Crystal  Symmetry  Functional  Volume [Å³ per atom]
monoclinic bismuth mercury selenide Bi2HgSe4  C2/m, no. 12  r2SCAN+rVV10  31.3